Computed values

| Crystal | System | Method | Remark | Adsorption energy (negative if bound) [eV] |
|---|---|---|---|---|
| adsorbed SiH2I2 on a dried amorphous SiO2 surface having strained, exposed Si atoms and 1.4 free OH groups per nm² | non-dissociative adsorption, θ = 0.69 nm⁻² | ωB97M-V//r2SCAN+rVV10 | the same calculation in r2SCAN+rVV10 missed its lab check; one small patch, and a learned potential made the glass; the surface is metastable, as it has a lower form; at best metastable, as a reacted form is lower in r2SCAN+rVV10 | -0.75 |